[DD-r²SCAN] β-gallia [C2/m, monoclinic], Mo at the Ga position, most stable configuration of each charge state (remark: not checked against measurements): V_rel (q = +3, EF = VBM) = 7.7 Å^3, relaxation volume for q = +3, EF at the CBM = 29.3 Å^3, rate of change of the formation energy with equibiaxial tensile strain in (001), charge +3, Fermi level at the top of the valence band = -115 meV/%, dE_f/dε (uniaxial stress ∥ [100], tensile ε > 0, q = +3, EF = E_VBM) = -11 meV/%
[DD-r²SCAN] monoclinic hafnium dioxide, Ti at the Hf position, most stable configuration of each charge state (remark: not checked against measurements): V_rel (q = +1, EF = VBM) = -5.8 Å^3, relaxation volume for q = +1, EF at the CBM = -4.5 Å^3
[DD-r²SCAN] 4H-carborundum, F at the C position neighboring a C-on-Si antisite defect, most stable configuration of each charge state (remark: not checked against measurements): V_rel (q = +1, EF = VBM) = -2.5 Å^3, relaxation volume for q = +1, EF at the CBM = -2.1 Å^3, rate of change of the formation energy with equibiaxial tensile strain in (001), charge +1, Fermi level at the top of the valence band = -30 meV/%, strain sensitivity of the defect formation energy under [100] uniaxial tensile stress, signed minimum over orientations (q = +1, Fermi level at VBM) = -39 meV/%, formation energy change per unit tensile strain under [100] uniaxial stress, highest value over orientations, q = +1, EF at the valence band maximum = 40 meV/%
[DD-r²SCAN] AlN (aluminium nitride), Ni at the Al position, most stable configuration of each charge state (remark: not checked against measurements): V_rel (q = -2, EF = VBM) = 6.0 Å^3, relaxation volume for q = -2, EF at the CBM = -8.1 Å^3, rate of change of the formation energy with equibiaxial tensile strain in (001), charge -2, Fermi level at the top of the valence band = -336 meV/%, dE_f/dε (uniaxial stress ∥ [100], tensile ε > 0, q = -2, EF = E_VBM) = -120 meV/%
[GGA-PBEsol] Ag (elemental silver), substitutional Cd (remark: this method missed its lab check): trace of the relaxation volume tensor = 2.7 Å^3, dE_f/dε for biaxial strain in the (111) plane, tension positive = -22 meV/%, strain derivative of the defect formation energy under uniaxial tension along [100] = -3 meV/%
[HSE06] sapphire (aluminium oxide), O vacancy neighboring the Al vacancy, most stable configuration of each charge state (remark: not checked against measurements): V_rel (q = +1, EF = VBM) = 4.7 Å^3, relaxation volume for q = +1, EF at the CBM = 12.9 Å^3
[r²SCAN] theta-CuAl2 [I4/mcm], Nb on Al's site (remark: not checked against measurements): trace of the relaxation volume tensor = 1.9 Å^3, dE_f/dε for biaxial strain in the (001) plane, tension positive = 45 meV/%, strain derivative of the defect formation energy under uniaxial tension along [100] = 14 meV/%
[DD-r²SCAN] diamond cubic Si [Fd-3m], C on Si's site next to interstitial N, in its lowest form at each charge: V_rel (q = -1, EF = VBM) = -14.8 Å^3, relaxation volume for q = -1, EF at the CBM = -12.1 Å^3, minimum dE_f/dε over defect orientations for biaxial tensile strain in the (001) plane, q = -1, EF at the VBM = 103 meV/%, max. slope of formation energy vs. (001) biaxial tensile strain across orientational variants of the defect, q = -1, EF = VBM = 123 meV/%, strain sensitivity of the defect formation energy under [110] uniaxial tensile stress, signed minimum over orientations (q = -1, Fermi level at VBM) = -17 meV/%, formation energy change per unit tensile strain under [110] uniaxial stress, highest value over orientations, q = -1, EF at the valence band maximum = 121 meV/%
[r²SCAN] InGaZnO4 [P2/m], Li on Zn's site next to W on In's site, with its cations ordered, in its lowest form at each charge (remark: not checked against measurements): V_rel (q = +1, EF = VBM) = -2.5 Å^3, relaxation volume for q = +1, EF at the CBM = 0.7 Å^3
[r²SCAN] NiSi (nickel monosilicide) [Pnma, orthorhombic], N diffusing interstitially, highest saddle point along the three-dimensional migration path, N adjacent to 2 Si and 2 Ni (remark: rough, from a coarse k-mesh): trace of the relaxation volume tensor = 10.1 Å^3
[DD-r²SCAN] zinc-blende Si₀.₅Ge₀.₅, Ge vacancy, alloy with ordered site occupancies, energetically preferred defect structure taken separately for each charge (remark: the same atoms are lower as another defect; the spin is unsure; not checked against measurements): defect relaxation volume for q = 0 = -23.1 Å^3, minimum dE_f/dε over defect orientations for biaxial tensile strain in the (001) plane, charge state 0 = 52 meV/%, max. slope of formation energy vs. (001) biaxial tensile strain across orientational variants of the defect, charge 0 = 381 meV/%, lowest slope of formation energy vs. tensile strain among defect orientations, uniaxial stress along [110], charge 0 = 25 meV/%, strain derivative of the defect formation energy for uniaxial stress along [110] (tensile strain positive), charge state 0, maximum over defect orientations = 184 meV/%
[GGA-PBEsol] zircon-type hafnium orthosilicate, interstitial H, at the energy minimum of the migration path (remark: not checked against measurements): V_rel (q = -1, EF = VBM) = 2.9 Å^3, relaxation volume for q = -1, EF at the CBM = -0.8 Å^3
[r²SCAN] bixbyite indium sesquioxide [Ia3̄, cubic], P at the O position, most stable configuration of each charge state (remark: not checked against measurements): V_rel (q = +1, EF = VBM) = 16.1 Å^3, relaxation volume for q = +1, EF at the CBM = 21.5 Å^3, minimum dE_f/dε over defect orientations for biaxial tensile strain in the (001) plane, q = +1, EF at the VBM = -277 meV/%, max. slope of formation energy vs. (001) biaxial tensile strain across orientational variants of the defect, q = +1, EF = VBM = 18 meV/%, strain sensitivity of the defect formation energy under [110] uniaxial tensile stress, signed minimum over orientations (q = +1, Fermi level at VBM) = -142 meV/%, formation energy change per unit tensile strain under [110] uniaxial stress, highest value over orientations, q = +1, EF at the valence band maximum = 39 meV/%
[r²SCAN] GaN (gallium(III) nitride), Ca at the Ga position, most stable configuration of each charge state (remark: not checked against measurements): V_rel (q = -1, EF = VBM) = 11.0 Å^3, relaxation volume for q = -1, EF at the CBM = 5.3 Å^3, rate of change of the formation energy with equibiaxial tensile strain in (001), charge -1, Fermi level at the top of the valence band = -213 meV/%, dE_f/dε (uniaxial stress ∥ [100], tensile ε > 0, q = -1, EF = E_VBM) = -72 meV/%
[DD-r²SCAN] MgO (magnesia), Ti at the Mg position, most stable configuration of each charge state (remark: not checked against measurements): V_rel (q = +1, EF = VBM) = 2.4 Å^3, relaxation volume for q = +1, EF at the CBM = 12.7 Å^3
[HSE06] BN [F-43m], Cu on B's site, in its lowest form at each charge (remark: not checked against measurements): V_rel (q = -2, EF = VBM) = 10.2 Å^3, relaxation volume for q = -2, EF at the CBM = 9.1 Å^3, rate of change of the formation energy with equibiaxial tensile strain in (001), charge -2, Fermi level at the top of the valence band = -400 meV/%, dE_f/dε (uniaxial stress ∥ [110], tensile ε > 0, q = -2, EF = E_VBM) = -202 meV/%
[DD-r²SCAN] hexagonal lanthanum(III) oxide [P3̄m1, trigonal], Hf at the La position, most stable configuration of each charge state (remark: not checked against measurements): V_rel (q = -1, EF = VBM) = -2.0 Å^3, relaxation volume for q = -1, EF at the CBM = -2.5 Å^3, rate of change of the formation energy with equibiaxial tensile strain in (001), charge -1, Fermi level at the top of the valence band = -2 meV/%, strain sensitivity of the defect formation energy under [100] uniaxial tensile stress, signed minimum over orientations (q = -1, Fermi level at VBM) = -63 meV/%, formation energy change per unit tensile strain under [100] uniaxial stress, highest value over orientations, q = -1, EF at the valence band maximum = 32 meV/%
[r²SCAN] beta-Si3N4 [P63/m], N on Si's site, in its lowest form at each charge (remark: not checked against measurements): V_rel (q = -1, EF = VBM) = 1.4 Å^3, relaxation volume for q = -1, EF at the CBM = -0.9 Å^3, rate of change of the formation energy with equibiaxial tensile strain in (001), charge -1, Fermi level at the top of the valence band = -37 meV/%, strain sensitivity of the defect formation energy under [100] uniaxial tensile stress, signed minimum over orientations (q = -1, Fermi level at VBM) = -77 meV/%, formation energy change per unit tensile strain under [100] uniaxial stress, highest value over orientations, q = -1, EF at the valence band maximum = 50 meV/%
[r²SCAN] HfZrO4 [Pc], F on O's site next to N on O's site, an ordered alloy, in its lowest form at each charge (remark: not checked against measurements): V_rel (q = +2, EF = VBM) = 5.7 Å^3, relaxation volume for q = +2, EF at the CBM = 9.9 Å^3, rate of change of the formation energy with equibiaxial tensile strain in (001), charge +2, Fermi level at the top of the valence band = -74 meV/%, dE_f/dε (uniaxial stress ∥ [100], tensile ε > 0, q = +2, EF = E_VBM) = -7 meV/%
[r²SCAN] C [Fd-3m], Sc on C's site, in its lowest form at each charge: defect relaxation volume for q = 0 = 13.2 Å^3, minimum dE_f/dε over defect orientations for biaxial tensile strain in the (001) plane, charge state 0 = -702 meV/%, max. slope of formation energy vs. (001) biaxial tensile strain across orientational variants of the defect, charge 0 = -642 meV/%, lowest slope of formation energy vs. tensile strain among defect orientations, uniaxial stress along [110], charge 0 = -480 meV/%, strain derivative of the defect formation energy for uniaxial stress along [110] (tensile strain positive), charge state 0, maximum over defect orientations = -213 meV/%
[r²SCAN] IrAl [Pm-3m], Cl trapped at a vacancy of Ir, Cl next to 8 Al and 1 Ir (remark: the real crystal is probably full of vacancies, unlike this ideal one; rough, from a coarse k-mesh): trace of the relaxation volume tensor = 7.2 Å^3
[DD-r²SCAN] InP (indium(III) phosphide), interstitial Ru, at the energy minimum of the migration path (remark: a rival form or path lies close; the same calculation in r2SCAN missed its lab check): defect relaxation volume for q = 0 = 12.0 Å^3
[r²SCAN] monoclinic zirconium oxide [P2₁/c, monoclinic], Si at the Zr position, most stable configuration of each charge state (remark: not checked against measurements): V_rel (q = +1, EF = VBM) = 9.3 Å^3, relaxation volume for q = +1, EF at the CBM = 9.5 Å^3
[r²SCAN] Ru₂Si [Pnma, orthorhombic], Si vacancy: defect relaxation volume (96-site supercell) = -5.5 Å^3